Simulation summary

formula & space group & functional & remark & ω_max(Γ) [1/cm] \\
\hline
Be4CdZn3Se8 & P3m1 & r²SCAN & without LO-TO splitting & 552 \\